DFT results

With r²SCAN ΔSCF, we obtain for an Y substitutional on Cd (Y(Cd)) in zinc blende CdTe (charge +1, atom: Te with 3 Cd at 2.89 Å and 1 Y at 2.95 Å, 3.0 Å from the defect) (remark: such values missed their lab check, which had only other elements) a core-level Te 3d binding-energy shift (relative to the perfect crystal) of 0.34 eV, an initial-state part of the Te 3d shift (relative to the perfect crystal) of 0.22 eV and a final-state (screening) part of the Te 3d shift (relative to the perfect crystal) of 0.12 eV.